Simulation summary

[transition-state theory on rev-vdW-DF2//r²SCAN+rVV10] amorphous SiO2 film surface with an areal OH density of 4.1/nm², reaction O-[C3H9Si]* + Mo(NMe2)4 → O-Mo(NMe2)3* + [C3H9Si]NMe2 (Mo(NMe2)4 = tetrakis(dimethylamido)molybdenum) at a full inhibitor layer of (dimethylamino)trimethylsilane (bound by SiMe3(NMe2) + H* → SiC3H9* + C2H7N; 2.8 per nm²), less one molecule per cell,, 1.45 nm² cell, gas at 10 Pa (remark: not checked against measurements; from a constrained structure, not a true saddle; one patch of a glass that a learned potential made; the separated products may be too high; the slab has a lower form; with estimated vibrations): log10(net TOF / s⁻¹) at 150 °C, without competing reactions = -28.9, log10(net TOF / s⁻¹) at 250 °C, without competing reactions = -24.3, log10(net TOF / s⁻¹) at 350 °C, without competing reactions = -21.2